Calculated properties

PET-OMat-S (machine-learned potential) predicts that monoclinic La2Lu2Co2Sn5 [Cm] has a bulk modulus of 68 GPa.

DFT-PBEsol predicts that tetragonal FeAu4 [I4/mmm] has a bulk modulus of 173 GPa.

DFT-PBEsol gives rhombohedral V2CS [R-3m] a bulk modulus of 216 GPa.

PET-OMAD-S (machine-learned potential) gives trigonal Sc6Ag5AuAl6 [P3] a bulk modulus of 91 GPa.